Calculated properties

A surface Ru atom (bonded to 2 H and 9 Ru, and to Si of the adsorbate; 1.0 Å below the adsorbate-free surface's top heavy atom) beside reacted SiH3Cl (split into ClHSi (on O and Ru) and 2 × H (on Ru)) on Ru(0001), with a quarter layer of O in hcp hollows (2×2) (coverage 0.99 per nm²) was studied in RPBE ΔSCF on r2SCAN+rVV10 geometries (remark: its lab check passed, but had no case like this; other products may be lower), where its BE(Ru 3d5/2) relative to the Fermi edge with single-line experimental calibration equals 279.81 eV and its Ru 3d5/2 core-level shift with respect to the substrate line equals -0.19 eV. Within PBEsol ΔSCF on r2SCAN+rVV10 geometries, a surface Ru atom (bonded to 6 Al and 4 Ru, and to N of the adsorbate; 0.2 Å above the adsorbate-free surface's top heavy atom) beside reacted SiH(NMe2)3 (split into C6H18N3Si (on Ru) and H (on Ru)) on clean RuAl(110) (surface coverage 1.00 nm⁻²) (remark: its lab check passed, but had no case like this; its calibration, in a metal, may not carry over; other products may be lower) is found to have a BE(Ru 3d5/2) relative to the Fermi edge with single-line experimental calibration of 278.91 eV.